Calculated properties

Q: What does r²SCAN give for ScLiSeTe (R3m)?
A: The theoretical density is 4.613 g/cm^3, the average nearest-neighbor distance is 2.795 Å, the lattice constant a is 4.003 Å, the lattice parameter c is 20.12 Å and the average of the 6 shortest interatomic distances from the Li site is 2.890 Å.

Task: estimate the MS-PBEl result for BeCdZn2Te4 (R3m) (remark: doubtful: the cell isn't fully relaxed).
Answer: hole effective mass mh* harmonically averaged over directions 0.281 mₑ